First-principles data

DFT (r2SCAN) predicts that the Ba-Pt-Sn compound BaPt$_2$Sn$_2$ (P2$_1$/m) has a nearest neighbours (Pt–Sn) of 2.71 Å and a nearest neighbours (Ba–Pt) of 3.20 Å. hybrid DFT (HSE06) predicts that cesium lanthanum terbium selenide (Cs$_3$La$_2$TbSe$_6$) (C2/m) (remark: 4f levels left out) has a computed band gap of 2.80 eV.